Calculated properties

ωB97M-V//ωB97X-D3(BJ) run on the gas-phase dissociative ionization e⁻ + Co(CO)2(NO)(NH3) → Co(CO)2(NO)⁺ + NH3 + 2 e⁻ (remark: not checked against measurements; spin-contaminated) finished: thermochemical threshold energy at 0 K = 8.18 eV
r²SCAN molecular dynamics run on SiC (P6_3mc), Si primary knock-on atom (PKA), 4H polytype, on one of the polytype's inequivalent sites, bonded to 4 C, 192-atom cell at 0 K, kicked along [0.83 -1 0.17 -0.06], 51° from pointing at a bonded neighbour, on a line that passes 0.6 Å from the C atom 3.6 Å ahead (remark: not checked against measurements; from the kinematics of one head-on collision with a free atom) finished: minimum H ion energy to give the threshold recoil (for any lasting damage) = 367 eV, minimum He ion energy to give the threshold recoil (for any lasting damage) = 112 eV, minimum B ion energy to give the threshold recoil (for any lasting damage) = 61.2 eV, minimum F ion energy to give the threshold recoil (for any lasting damage) = 51.0 eV, minimum Ar ion energy to give the threshold recoil (for any lasting damage) = 50.6 eV, minimum As ion energy to give the threshold recoil (for any lasting damage) = 61.9 eV
RPBE//rev-vdW-DF2 run on the reaction SiH* → H* + Si* on Mo/Si-terminated tetragonal MoSi2(110) finished: activation barrier from the adsorbed reactant = 0.26 eV
ωB97M-V//r²SCAN+rVV10 run on amorphous SiO2 with 4.1 F/nm², ligand transfer F* + Hacac → acac* + HF, which hands acac to a top Si atom (originally bonded to 3 O and 1 F), 1.45 nm² cell (remark: not checked against measurements; one patch of a glass that a learned potential made) finished: adsorption energy before reaction (negative if bound) = -0.70 eV, reaction energy (from the separated reactants to the separated products) = 0.33 eV, reaction energy (from the separated reactants to the adsorbed products, before desorption) = 0.13 eV, desorption energy of the gaseous product = 0.20 eV
r²SCAN ΔSCF on r²SCAN+rVV10 geometries run on clean NiAl(110) slab, C atom (bonded to 3 H and C; 3.7 Å above the adsorbate-free surface's top heavy atom) of intact adsorbed iPrOH, coverage 1.08 per nm² (remark: not checked against measurements) finished: initial-state part of the C 1s shift (relative to C bonded to 3 H and C in gaseous iPrOH, after adding the adsorbate-free surface's work function) = 1.23 eV
harmonic transition-state theory on optB88-vdW//rev-vdW-DF2 run on Me-amd loss from adsorbed Al(Me-amd)(C2H5), giving Al(C2H5)* + Me-amd*, on Al/Rh-terminated RhAl(110), Me-amd: N,N'-dimethylacetamidinate (remark: the same calculation in rev-vdW-DF2 missed its lab check on barriers) finished: log10 of the forward rate constant in s⁻¹ (200 °C) = 7.9, log10 of the forward rate constant in s⁻¹ (300 °C) = 8.6, log10 of the forward rate constant in s⁻¹ (400 °C) = 9.2, log10 of the backward rate constant in s⁻¹ (300 °C, per site at unit coverages) = 11.1
transition-state theory on ωB97M-V//r²SCAN+rVV10 run on amorphous Al2O3 with 7.2 OH/nm², Mo(CO)6 adsorbed on a full inhibitor layer of benzotriazole (bound by benzotriazole + OH* → C6H4N3* + H2O; 3.6 per nm²), less one molecule per cell,, 1.11 nm² cell (remark: not checked against measurements; one patch of a glass that a learned potential made; the slab has a lower form; with estimated vibrations) finished: Arrhenius activation energy of molecular desorption (250 °C) = 0.66 eV, log10 of the rate constant of molecular desorption in s⁻¹ (150 °C) = 8.6, log10 of the rate constant of molecular desorption in s⁻¹ (250 °C) = 10.1, log10 of the rate constant of molecular desorption in s⁻¹ (350 °C) = 11.1
LAK on r²SCAN geometries run on a-In-Ga-O (cation ratio In:Ga = 1:2), Ga atom (neighbours O at 1.88, 1.94, 1.94, 1.97 and 1.98 Å; nearest metal In at 3.01 Å; 3.2 Å from the defect) at interstitial H (charge +1; as a hydroxyl; nearest metals Ga at 2.3 Å, In at 2.5 Å, Ga at 2.7 Å, Ga at 2.8 Å and In at 3.1 Å) (remark: such values missed their lab check; a learned potential made the glass) finished: quadrupole coupling C_Q of ⁷¹Ga = 22.6 MHz, field-gradient asymmetry η = 0.70
ωB97M-V/C-PCM//B3LYP-D4 run on Si-C hydrolysis step in acidic wet etching of low-k OSG (modeled by the SiF3-CH3 cluster) with aqueous H3O⁺, 3 further explicit waters, etchant at 1 mol/L, associative path (remark: this method missed its lab check; probably too high, as the hydronium must stay beside the bond) finished: Gibbs energy barrier at 25 °C (largest rise from the reactants or any minimum reached first) = 198.5 kJ/mol, log10 of the Eyring rate per bond in s⁻¹ (25 °C, 1 mol/L of etchant) = -22.0
harmonic transition-state theory on r²SCAN+rVV10//rev-vdW-DF2 run on the reaction cyclo[C(CH3)CH2CHCHCHCH]* → PhMe* + H* on Mo(110) (remark: the same calculation in rev-vdW-DF2 missed its lab check on barriers) finished: log10 of the forward rate constant in s⁻¹ (200 °C) = 13.0, log10 of the forward rate constant in s⁻¹ (300 °C) = 13.1, log10 of the forward rate constant in s⁻¹ (400 °C) = 13.1, log10 of the backward rate constant in s⁻¹ (300 °C, per site at unit coverages) = 3.9
B2GP-PLYP-D3(BJ)//ωB97X-D3(BJ) run on gas-phase dissociative ionization e⁻ + AlCl(NHtBu) → Al(NHtBu) + Cl⁺ + 2 e⁻ (remark: not checked against measurements) finished: thermochemical threshold energy at 0 K = 16.24 eV
HSE06 on r²SCAN geometries run on a-In–Ga–Zn–O with cation ratio In:Ga:Zn = 2:1:2, H atom (neighbours Zn at 1.54 Å (which has 3 O), Zn at 1.94 Å (4 O); nearest O at 2.48 and 2.51 Å) at interstitial H (charge -1; as H on metal; nearest metals Zn at 1.5 Å, Zn at 1.9 Å, Zn at 2.3 Å, In at 2.7 Å and Zn at 3.3 Å) (remark: such values missed their lab check, which had only other elements; a learned potential made the glass; usually not the lowest form at this charge; includes a lasting rearrangement of the glass) finished: quadrupole coupling C_Q of ²H = 0.070 MHz, field-gradient asymmetry η = 0.24
r²SCAN+rVV10 run on one Sc atom on a free-standing h-BN sheet, one layer thick, with a 21.8° grain boundary built from 5-7 dislocation cores with B-B bonds, where it lands from above, in a periodic sheet of 96 atoms (remark: the cell has a second, opposite boundary) finished: highest filled level relative to the vacuum (on the atom's side) = -3.37 eV, lowest empty level relative to the vacuum (on the atom's side) = -2.34 eV
transition-state theory on rev-vdW-DF2//r²SCAN+rVV10 run on non-crystalline Si3N4 with 4.3 surface NH2 and 4.3 surface NH per square nanometer, reaction NH2* + HCOOH → O2CH* + NH3, 1.16 nm² cell, gas at 10 Pa (remark: this method missed its lab check on sticking probabilities; its edge-sharing tetrahedra may be unusually reactive; one patch of a glass that a learned potential made; the slab has a lower form) finished: log10 of the net rate per site in s⁻¹, ignoring competing reactions (150 °C) = 0.0, log10 of the net rate per site in s⁻¹, ignoring competing reactions (250 °C) = 0.0, log10 of the net rate per site in s⁻¹, ignoring competing reactions (350 °C) = 0.1, log10 of the net rate per site in s⁻¹, ignoring competing reactions (450 °C) = 0.1
HSE06 run on zinc-blende GaSb, molybdenum interstitial defect (Mo(i)), with the pure elements as reservoirs (remark: an unsure finite-size correction; a lower state may be missing; a hybrid suits this metal reservoir poorly; not checked against measurements) finished: formation energy with Fermi level in mid gap = 3.39 eV, most stable charge with Fermi level in mid gap = 0.00 e, formation energy with Fermi level at valence band top (charge +2) = 2.96 eV, formation energy with Fermi level at valence band top (charge +1) = 2.99 eV, formation energy with Fermi level at valence band top (charge 0) = 3.39 eV
rev-vdW-DF2 run on reaction cyclo[CH2CH2CH2CH2CH]* → cyclo[CH2CH2CH2CHCH]* + H* on Si-terminated ZrSi2(021) (axes c < a < b) (remark: not checked against measurements) finished: reaction energy (each species adsorbed separately) = 0.07 eV
PBE0-D3(BJ) on r²SCAN+rVV10 geometries run on a-SiO2 (1 OH per 6 Si, Si36O75H6 supercell), one NH3 molecule, at one cell's bottleneck, centred 0.6 Å from the nearest atom of the undisturbed glass, closest contact H to O 2.01 Å (remark: not checked against measurements; the glass is a bond-switching model; what the saddle joins is unconfirmed; the barrier is only a lower bound for its path; a lower path may be missing) finished: barrier to permeation (highest point of the easiest path through the glass, relative to the free gas) = 0.56 eV, barrier to diffusion (highest point of the easiest path through the glass, relative to the lowest site) = 1.39 eV
r²SCAN ΔSCF run on low-density a-InGaZnO4 model with ρ = 5.24 g·cm⁻³, Ga atom (neighbours O at 1.82, 1.85, 1.86 and 1.91 Å; nearest metal Ga at 2.76 Å; 1.93 Å from the defect) at an O vacancy (charge +2; the missing O was bonded to 1 In and 2 Ga; nearest metals Ga at 1.9 Å, Ga at 2.2 Å, In at 2.7 Å, Ga at 3.2 Å and Zn at 3.5 Å) (remark: not checked against measurements; a learned potential made the glass; without the cell's charged background, about 0.2 eV higher per unit of positive charge) finished: core-level Ga 2p binding-energy shift (relative to its element's mean in the defect-free film) = 0.85 eV
ωB97M-V/SMD//B3LYP-D4 with no outer waters run on aqueous species In(C2H2O2S)(H2O)4⁺, distorted octahedral, singlet, ligand bound by 1 carboxyl O and 1 thiol S; ligand, in any protonation state: thioglycolate finished: Wiberg bond order from In to the ligand's carboxyl O = 0.37, Wiberg bond order from In to the ligand's thiol S = 0.83, lowest Wiberg bond order from In to water = 0.26, highest Wiberg bond order from In to water = 0.28
r²SCAN-D4//ωB97X-D3(BJ) run on gaseous FeOF⁺, quintet, cation of: fluorooxoiron (remark: the triplet is spin-contaminated, so the true gap may differ much; a ground state's spin is unsure) finished: electronic energy of the triplet relative to the quintet = 0.84 eV
optB88-vdW//rev-vdW-DF2 run on adsorbed TiBr on N/Ti-terminated TiN(100) (remark: the same calculation in rev-vdW-DF2 missed its lab check) finished: formation energy (against Ti(s), HBr(g) and H2(g)) = -0.84 eV
rev-vdW-DF2 run on Ru(MeCp) adsorbed on Ru(0001) finished: net Bader charge on the adsorbate = 0.13 e, work function change on adsorption (one adsorbate per 1.02 nm²) = -0.95 eV, highest harmonic wavenumber of the adsorbate = 3158 cm-1
ωB97M-V/SMD//B3LYP-D4 run on the aqueous cleavage of the Si-O bond of SiH3-OSiH3 (a cluster model of hydrogen silsesquioxane) by acid hydrolysis with H3O⁺, 3 further explicit waters, etchant at 1 mol/L, associative path (remark: this method missed its lab check; probably too high, as the hydronium must stay beside the bond) finished: Gibbs energy of the reactant complex relative to the separated reactants (25 °C) = 37.9 kJ/mol, Gibbs energy of the first intermediate relative to the separated reactants (adduct, 25 °C) = 71.2 kJ/mol, Gibbs energy of the second transition state relative to the separated reactants (H transfer, 25 °C) = 72.2 kJ/mol, Gibbs energy of the second intermediate relative to the separated reactants (adduct, 25 °C) = 69.2 kJ/mol, Gibbs energy of the third transition state relative to the separated reactants (Si-O breaks and H transfer, 25 °C) = 71.7 kJ/mol, Gibbs energy of the product complex relative to the separated reactants (25 °C) = 51.5 kJ/mol
ωB97M-V//ωB97X-D3(BJ) run on gas-phase dissociation InMe2Ph⁻ → InMe2⁻ + Ph (remark: not checked against measurements) finished: dissociation energy at 0 K = 2.44 eV
binary-encounter-Bethe (BEB) theory on Hartree-Fock orbitals with an ωB97M-V threshold run on gaseous FeI3, name: iron triiodide (remark: not checked against measurements; Hartree-Fock's electronic state may differ from DFT's) finished: peak total electron-impact ionization cross section = 17.6 Å², electron energy at the peak of the ionization cross section = 56 eV
rev-vdW-DF2//r²SCAN+rVV10 run on (001)-oriented SnF4 surface, reaction Sn* + 4 F* + 2 HNMe2(g) → Sn vacancy + SnF2(NMe2)2(g) + 2 HF(g) at a top Sn atom (originally bonded to 6 F), 1.65 nm² cell (remark: r2SCAN+rVV10 missed its lab check on which materials etch) finished: overall reaction energy per atom removed = 3.99 eV
HSE06-D3(BJ)//r²SCAN+rVV10 run on H:Si(001)-2×1, reaction GeCl2(g) + H* → GeHCl2* (insertion in a surface bond) at a surface Si atom, 2.36 nm² cell (remark: its k-points omit Γ, so the gap may be too wide) finished: calculated gap of the thin slab with its surface states (before the step) = 2.41 eV, highest occupied level of the slab (before the step, relative to vacuum) = -5.62 eV, lowest unoccupied level of the slab (before the step, relative to vacuum) = -3.21 eV, calculated gap of the thin slab with its surface states (at the transition state) = 2.02 eV, calculated gap of the thin slab with its surface states (with the products adsorbed) = 2.41 eV
r²SCAN+rVV10 run on Si0.5Ge0.5(100)(2×1) with two Cl per dimer (one on each atom), etch step (*GeCl)(*Si)2SiCl + HCl(g) → (*Si)2SiCl2 + *GeHCl (HCl breaking the Si-Ge dimer bond), at the Si that starts bonded to Cl at 2.05, Si at 2.34, Si at 2.36 and Ge at 2.47 Å, whose 2.47 Å bond breaks, 1.22 nm² cell (remark: one random arrangement of the alloy) finished: Si-Cl distance at the transition state (a bond that the reaction forms) = 2.32 Å, Ge-H distance at the transition state (a bond that the reaction forms) = 1.96 Å, Cl-H distance at the transition state (a bond that the reaction breaks) = 1.42 Å, Si-Ge distance at the transition state (a bond that the reaction breaks) = 3.00 Å, lower bound on the transition state's imaginary frequency = 775 cm-1
optB88-vdW//rev-vdW-DF2 run on SiH4* + Cl* → SiH3* + HCl* on Ru/Si-terminated CsCl-type RuSi(110) (remark: the same calculation in rev-vdW-DF2 missed its lab check; no saddle was found on the path; the top lies below the separated reactants or products) finished: energy of the proposed path's top above the separately adsorbed reactants = 0.63 eV
DD-PBE0 on HSE06 geometries run on zinc-blende GaAs, gallium monovacancy (VGa), charge 0, spin 3/2, about C3v symmetry, nucleus: As with 4 Ga at 2.45 to 2.47 Å, 6.9 Å from the atom with the most spin, mean of 6 alike (remark: the isotropic part lacks core polarization) finished: isotropic ⁷⁵As hyperfine coupling a = 3.67 MHz, axial ⁷⁵As hyperfine coupling b (A∥ = a + 2b) = 5.87 MHz
rev-vdW-DF2 run on the reaction 10 Mo(s) + (CH3)3CNH2(g) → 4 Mo2C(s) + Mo2N(s) + 11/2 H2(g) (remark: not checked against measurements) finished: electronic reaction energy = -1.01 eV, reaction free energy with each gas at 1 bar (200 °C) = -4.74 eV, reaction free energy with each gas at 1 bar (300 °C) = -5.25 eV, reaction free energy with each gas at 1 bar (400 °C) = -5.78 eV
ωB97M-V//r²SCAN+rVV10 run on fluorinated (-111) surface of monoclinic HfO2 with 18.3 F atoms per nm², ligand transfer F* + GaCl3 → Cl* + GaFCl2, which hands Cl to a top Hf atom (originally bonded to 5 F and 3 O), 1.31 nm² cell (remark: not checked against measurements; other bonds change too; the starting site has a lower form; the surface is metastable, as it has a lower form) finished: reaction energy (from the separated reactants to the separated products) = 0.75 eV, reaction energy (from the separated reactants to the adsorbed products, before desorption) = -0.58 eV, desorption energy of the gaseous product = 1.33 eV